Simulation summary

Compound; Symmetry; Theory; Calculated widest gap near the Fermi level [eV]; Calculated gap between filled and empty levels [eV]
silver tetracyanoborate; P-43m, cubic; r2SCAN; 4.619; 4.619